Simulation summary

| Formula | Case | Functional | Remark | Result |
|---|---|---|---|---|
| clean TiN (100) facet | reaction SiMe2(NMe2)2 → C6H17N2Si* + H* (by C-H scission, with the H going to the surface's N; SiMe2(NMe2)2 = bis(dimethylamino)dimethylsilane), 1.16 nm² supercell, gas pressure 10 Pa | transition-state theory on r2SCAN+rVV10 | this method missed its lab check on sticking probabilities; the product can fall back, so it assumes a further step that takes 1 s; with estimated vibrations | log10 of the net rate per site in s⁻¹, ignoring competing reactions (150 °C) -13.0; log10 of the net rate per site in s⁻¹, ignoring competing reactions (250 °C) -13.4; log10 of the net rate per site in s⁻¹, ignoring competing reactions (350 °C) -13.8; log10 of the net rate per site in s⁻¹, ignoring competing reactions (450 °C) -14.0 |
| a-MoO3 surface (4.1 OH nm⁻²) representing the native oxide of molybdenum | reaction Hf(OiPr)4 → Hf(OiPr)3* + OiPr* (Hf(OiPr)4 = tetraisopropoxohafnium), 1.46 nm² supercell, gas pressure 10 Pa | transition-state theory on HSE06-D3(BJ)//r2SCAN+rVV10 | r2SCAN+rVV10 missed its lab check on sticking probabilities; crowded by its periodic images; from a constrained structure, not a true saddle; includes a rearrangement of the surface; one patch of a glass that a learned potential made; the product can fall back, so it assumes a further step that takes 1 s; with estimated vibrations | log10 of the net rate per site in s⁻¹, ignoring competing reactions (150 °C) -0.3; log10 of the net rate per site in s⁻¹, ignoring competing reactions (250 °C) -1.3; log10 of the net rate per site in s⁻¹, ignoring competing reactions (350 °C) -3.9; log10 of the net rate per site in s⁻¹, ignoring competing reactions (450 °C) -5.8 |
| amorphous Ta2O5 with 4.7 OH per nm² | reaction O-H* + Ru(tmm)(CO)3 → O-Ru(CO)3(tmm·H)* (Ru(tmm)(CO)3 = tricarbonyl(trimethylenemethane)ruthenium) at a full inhibitor layer of bis(dimethylamino)dimethylsilane (bound by SiMe2(NMe2)2 + H* → SiC4H12N* + C2H7N; 3.1 per nm²), 1.27 nm² cell, gas at 10 Pa | transition-state theory on rev-vdW-DF2//r2SCAN+rVV10 | not checked against measurements; an upper limit; from a constrained structure, not a true saddle; one patch of a glass that a learned potential made; the final products' energy is unknown; the slab has a lower form; the true top may be higher; with estimated vibrations | log10 of the net rate per site in s⁻¹, ignoring competing reactions (150 °C) -28.8; log10 of the net rate per site in s⁻¹, ignoring competing reactions (250 °C) -23.4; log10 of the net rate per site in s⁻¹, ignoring competing reactions (350 °C) -19.7 |
| a-Si3N4 with 4.3 NH2/nm² and 4.3 NH/nm² | reaction N-H* + HfCl4 → N-HfCl3* + HCl at a full inhibitor layer of 1,2-ethanedithiol (bound by ethanedithiol + NH2* → C2H5S2* + NH3; 3.4 per nm²), 1.16 nm² supercell, gas pressure 10 Pa | transition-state theory on HSE06-D3(BJ)//r2SCAN+rVV10 | not checked against measurements; from a constrained structure, not a true saddle; its edge-sharing tetrahedra may be unusually reactive; one patch of a glass that a learned potential made; the reference layer relaxed to a lower form; the slab has a lower form; with estimated vibrations | log10 of the net rate per site in s⁻¹, ignoring competing reactions (150 °C) -10.2; log10 of the net rate per site in s⁻¹, ignoring competing reactions (250 °C) -7.4; log10 of the net rate per site in s⁻¹, ignoring competing reactions (350 °C) -6.4 |
| SiO2 (amorphous, dried, strained exposed Si, 1.4 free OH/nm²) | reaction O-H* + Ru(tmm)(CO)3 → O-Ru(CO)3(tmm·H)* (Ru(tmm)(CO)3 = tricarbonyl(trimethylenemethane)ruthenium) at a full inhibitor layer of aniline (bound by aniline → C6H6N* + H*; 1.4 per nm²), 1.45 nm² supercell, gas pressure 10 Pa | transition-state theory on HSE06-D3(BJ)//r2SCAN+rVV10 | not checked against measurements; a higher saddle may lie on the way; an unconfirmed saddle; one patch of a glass that a learned potential made; the product can fall back, so it assumes a further step that takes 1 s; the slab has a lower form; with estimated vibrations | log10 of the net rate per site in s⁻¹, ignoring competing reactions (150 °C) -8.5; log10 of the net rate per site in s⁻¹, ignoring competing reactions (250 °C) -9.4; log10 of the net rate per site in s⁻¹, ignoring competing reactions (350 °C) -10.1 |
| NH2/H-terminated Si(100)-(2×1) (one of each per dimer, all NH2 on the same side of the dimer row) | reaction NH2* + BuSH → SBu* + NH3 (BuSH = butanethiol), 1.18 nm² supercell, gas pressure 10 Pa | transition-state theory on rev-vdW-DF2//r2SCAN+rVV10 | this method missed its lab check on sticking probabilities | log10 of the net rate per site in s⁻¹, ignoring competing reactions (150 °C) -2.8; log10 of the net rate per site in s⁻¹, ignoring competing reactions (250 °C) -2.7; log10 of the net rate per site in s⁻¹, ignoring competing reactions (350 °C) -2.6; log10 of the net rate per site in s⁻¹, ignoring competing reactions (450 °C) -2.5 |
| a-Al2O3 slab with 7.2 surface OH per nm² | reaction PhPO3H2 → C6H6O3P* + H* (by O-H scission; PhPO3H2 = phenylphosphonic acid), 1.11 nm² supercell, gas pressure 10 Pa | transition-state theory on HSE06-D3(BJ)//r2SCAN+rVV10 | r2SCAN+rVV10 missed its lab check on sticking probabilities; a lower path may exist; includes a surface proton's move; one patch of a glass that a learned potential made; other bonds change too; the product can fall back, so it assumes a further step that takes 1 s; the slab has a lower form; with estimated vibrations | log10 of the net rate per site in s⁻¹, ignoring competing reactions (150 °C) 0.8; log10 of the net rate per site in s⁻¹, ignoring competing reactions (250 °C) 0.9; log10 of the net rate per site in s⁻¹, ignoring competing reactions (350 °C) 0.9; log10 of the net rate per site in s⁻¹, ignoring competing reactions (450 °C) 0.9 |
| a-HfO2 slab with 6.7 surface OH per nm² | reaction O-H* + Hf(NMe2)4 → O-Hf(NMe2)3* + HNMe2 (Hf(NMe2)4 = tetrakis(dimethylamido)hafnium) at a full inhibitor layer of methoxytrimethylsilane (bound by SiMe3(OMe) + H* → SiC3H9* + CH4O; 2.5 per nm²), less one molecule per cell,, 1.19 nm² supercell, gas pressure 10 Pa | transition-state theory on HSE06-D3(BJ)//r2SCAN+rVV10 | not checked against measurements; from a constrained structure, not a true saddle; one patch of a glass that a learned potential made; with estimated vibrations | log10 of the net rate per site in s⁻¹, ignoring competing reactions (150 °C) 4.1; log10 of the net rate per site in s⁻¹, ignoring competing reactions (250 °C) 4.1; log10 of the net rate per site in s⁻¹, ignoring competing reactions (350 °C) 3.6 |